| Compound | System | Functional | Remark | Initial-state ΔBE(Zn 1s) vs. the Zn mean in the defect-free film [eV] | ΔEB(Zn 1s, initial state) with respect to the same site in the defect-free cell [eV] |
|---|---|---|---|---|---|
| amorphous InGaZnO4 | Zn atom (bonded to 4 O; 3.29 Å from the defect) at interstitial H (charge -1; as H on metal; nearest metals In at 1.9 Å, Zn at 2.1 Å, Ga at 2.1 Å, Zn at 2.3 Å and In at 3.1 Å) | r²SCAN | not checked against measurements; a learned potential made the glass; usually not the lowest form at this charge; without the cell's charged background, about 0.2 eV higher per unit of positive charge; with the core hole its sign may differ | -0.04 | -0.07 |